DFT results

- TaNb3Al12 (P2/m), neutral Nb-on-Al antisite (site 6 of 6), 32-atom cell: r2SCAN+SOC N(E) within ~0.4 eV of EF 0.224 states/eV per atom
- Mg3Ni2PdGa3 (P-6, #174): r2SCAN-L N(E) within ~0.4 eV of EF 0.447 states/eV per atom, mixing energy relative to MgPdGa and MgNiGa in the P-62m structure -9.080 meV/atom
- SiTe (R-3m): optB86b-vdW (remark: doubtful) N(E) within ~0.4 eV of EF 0.259 states/eV per atom
- MoPd2Si3 (Pmc21, #26): vdW-DF2 N(E) within ~0.4 eV of EF 0.291 states/eV per atom